AgCuAl2Se4 [I-42m, No. 121] by BEEF-vdW -> harmonic average of the effective mass of holes over crystal directions 0.321 m_0, GH 20.75 GPa, E_VRH 55.30 GPa, C11 72.64 GPa, C12 48.89 GPa
InB4P4Sb [I-4] by PBEsol -> harmonic average of the effective mass of holes over crystal directions 0.451 m_0, GH 96.89 GPa, E_VRH 231.7 GPa, C11 235.9 GPa, C12 59.01 GPa
MgAsO3 [R-3] by PBEsol -> harmonic average of the effective mass of holes over crystal directions 2.078 m_0, GH 90.11 GPa, E_VRH 228.7 GPa, C11 300.7 GPa, C12 114.6 GPa
KPH2 [Imm2, No. 44] by r²SCAN -> harmonic average of the effective mass of holes over crystal directions 0.740 m_0